Simulation summary

Task: estimate the TM result for the Mn_Al defect (6-fold site) in δ-Al3Ni2 [P-3m1, trigonal] (1 in every 18 substituted) (remark: doubtful: it includes the strain energy of another functional's geometry).
Answer: substitutional energy 1.52 eV

Task: estimate the MACE-MPA-0 (machine-learned potential) result for the I_Se defect in yttrium tin selenide Y5SnSe4 [I4/m, tetragonal] (1 in every 12 substituted).
Answer: substitutional energy 2.12 eV

Task: estimate the OFR2 result for Al substituting for Sn in fluorite-type PtSn2 [Fm-3m] (1 in 16) (remark: doubtful: it includes the strain energy of another functional's geometry).
Answer: substitutional energy -0.66 eV

Q: What does LDA give for the W_Ta defect in tantalum germanide TaGe2 [P3_212, trigonal] (1 in every 9 substituted) (remark: doubtful: it includes the strain energy of another functional's geometry)?
A: The substitutional energy is 1.07 eV.